First-principles data

At the harmonic transition-state theory on optB88-vdW//rev-vdW-DF2 level, the reaction MoH2Cp2* → MoHCp2* + H* on Mo(110) precovered with 11.4 H per nm² (surface cell area 1.75 nm²) (remark: the same calculation in rev-vdW-DF2 missed its lab check on clean surfaces' barriers; an adsorbed state may be short-lived; may be too fast, as any rise to the separated fragments isn't counted) shows a log10 of the forward rate coefficient in s⁻¹ at 200 °C of 9.3, a log10 of the forward rate coefficient in s⁻¹ at 300 °C of 10.0 and a log10 of the forward rate coefficient in s⁻¹ at 400 °C of 10.5.
At the harmonic transition-state theory on optB88-vdW//rev-vdW-DF2 level, the dissociation of adsorbed OCH(O)NCHO into adsorbed OCHNCHO and O on Cu(111) (remark: the same calculation in rev-vdW-DF2 missed its lab check on barriers) shows a log10 of the forward rate coefficient in s⁻¹ at 200 °C of 10.3, a log10 of the forward rate coefficient in s⁻¹ at 300 °C of 10.8, a log10 of the forward rate coefficient in s⁻¹ at 400 °C of 11.1 and a log10 of the backward rate constant in site⁻¹ s⁻¹ at 300 °C and unit coverages of 5.3.
At the harmonic transition-state theory on rev-vdW-DF2 level, H abstraction from Rh(acac)3* by the Rh(111) surface to form Rh(CH$_3$C(O)CHC(CH$_2$)O)(acac)2* and H* (acac: acetylacetonate) (remark: this method missed its lab check on barriers) shows a log10 of the forward rate coefficient in s⁻¹ at 200 °C of 10.0, a log10 of the forward rate coefficient in s⁻¹ at 300 °C of 10.6, a log10 of the forward rate coefficient in s⁻¹ at 400 °C of 10.9, a log10 of the backward rate constant in site⁻¹ s⁻¹ at 300 °C and unit coverages of -0.1 and a log10 of the fraction of gas-phase collisions with the surface that lead to reaction at 300 °C of 0.0.
According to harmonic transition-state theory on optB88-vdW//rev-vdW-DF2, the reaction CHCHCHCHC* + O* → CCHCHCHC* + OH* on Ir(211) (remark: the same calculation in rev-vdW-DF2 missed its lab check on barriers; the barrier may be far too high, as the path may not begin at the reactant's lowest pose) has a log10 of the forward reaction rate per site in s⁻¹ at unit coverages and 200 °C of -0.6, a log10 of the forward reaction rate per site in s⁻¹ at unit coverages and 300 °C of 1.8, a log10 of the forward reaction rate per site in s⁻¹ at unit coverages and 400 °C of 3.6 and a log10 of the backward rate constant in site⁻¹ s⁻¹ at 300 °C and unit coverages of 2.1.
At the harmonic transition-state theory on RPBE//rev-vdW-DF2 level, the W(110) surface reaction step Al(CH$_3$)$_3$(s) + WF$_6$(s) → Al(CH$_3$)$_3$F(s) + WF$_5$(s), with (s) denoting an adsorbed surface species (remark: an adsorbed state has a lower form, perhaps behind a barrier; no saddle, as the path falls straight to the products; further bonds break past the saddle) shows a log10 of the forward reaction rate per site in s⁻¹ at unit coverages and 200 °C of 12.6, a log10 of the forward reaction rate per site in s⁻¹ at unit coverages and 300 °C of 12.8 and a log10 of the forward reaction rate per site in s⁻¹ at unit coverages and 400 °C of 12.8.
According to harmonic transition-state theory on optB88-vdW//rev-vdW-DF2, the reaction Ti(NH3)Cl* → Ti(NH2)Cl* + H* on N/Ti-terminated TiN(100) (remark: the same calculation in rev-vdW-DF2 missed its lab check on barriers) has a log10 of the forward rate coefficient in s⁻¹ at 200 °C of 8.5, a log10 of the forward rate coefficient in s⁻¹ at 300 °C of 9.1, a log10 of the forward rate coefficient in s⁻¹ at 400 °C of 9.5 and a log10 of the backward rate constant in site⁻¹ s⁻¹ at 300 °C and unit coverages of 0.4.
According to harmonic transition-state theory on r²SCAN+rVV10//rev-vdW-DF2, the reaction cyclo[CH(CH(CH3)2)CH2CH2CH(CH3)CH2CH2]* → cyclo[C(CH(CH3)2)CH2CH2CH(CH3)CH2CH2]* + H* on Ru(0001) (remark: the same calculation in rev-vdW-DF2 missed its lab check on barriers) has a log10 of the forward rate coefficient in s⁻¹ at 200 °C of 4.3, a log10 of the forward rate coefficient in s⁻¹ at 300 °C of 5.8, a log10 of the forward rate coefficient in s⁻¹ at 400 °C of 6.9, a log10 of the backward rate constant in site⁻¹ s⁻¹ at 300 °C and unit coverages of 5.9 and a log10 of the fraction of gas-phase collisions with the surface that lead to reaction at 300 °C of 0.0.
At the harmonic transition-state theory on r²SCAN+rVV10//rev-vdW-DF2 level, *AlClF → *AlCl + *F on the Al/Rh-terminated RhAl(110) facet (remark: the same calculation in rev-vdW-DF2 missed its lab check on barriers) shows a log10 of the forward rate coefficient in s⁻¹ at 200 °C of 2.9, a log10 of the forward rate coefficient in s⁻¹ at 300 °C of 4.7, a log10 of the forward rate coefficient in s⁻¹ at 400 °C of 5.9 and a log10 of the backward rate constant in site⁻¹ s⁻¹ at 300 °C and unit coverages of 9.8.